Simulation summary

| compound | system | method | remark | electric quadrupole interaction constant C_Q(⁶⁷Zn) [MHz] |
|---|---|---|---|---|
| InGaZnO4 in a low-density amorphous state at 5.24 g/cm³ | Zn atom (bonded to 4 O; 3.36 Å from the defect) at interstitial H (charge -1; as H on metal; nearest metals In at 1.9 Å, In at 2.1 Å, Ga at 3.1 Å, Ga at 3.1 Å and Zn at 3.4 Å) | LAK on r2SCAN geometries | such values missed their lab check; a learned potential made the glass; usually not the lowest form at this charge | 26.0 |